First-principles data

With HSE06, we obtain for an N dangling bond (backed by two Si) near the interface of Si3N4 on Si(111) (0.8 Å into the amorphous Si3N4 from interface 1) (remark: one site in one model; one charge is only metastable; the glass itself may hold the carrier; a nearby site is lower; a lower state of another sort isn't counted; this method missed its lab check) a transition level above valence band of Si (+1/0) of -0.88 eV, a transition level below conduction band of Si (+1/0) of 2.00 eV, a transition level above valence band of amorphous Si3N4 (+1/0) of 0.61 eV and a transition level below conduction band of amorphous Si3N4 (+1/0) of 3.83 eV.